Computed values

## bare GaN(10-10), surface Ga atom (bonded to 3 N, and to Pt of the adsorbate; level with the adsorbate-free surface's top heavy atom) beside reacted Pt(MeCp)Me3 (split into C8H13Pt (on Ga and N) and CH3 (on Ga)), coverage 1.01 per nm²
r2SCAN+rVV10 results
remark: other products may be lower
shortest Ga–N bond: 1.84 angstrom
longest Ga-N bond distance: 1.96 angstrom
length of the Ga-Pt bond to the adsorbed species: 2.53 angstrom

## monoclinic (P21/c) ZrO2 with La on 6.25% of the cation sites, Sc on 6.25% of the cation sites and compensating vacancies on 3.12% of the O sites, stress-free, one quasi-random Zr28La2Sc2O62 cell
r2SCAN+rVV10 results
remark: not checked against measurements
mean high-frequency relative permittivity: 4.80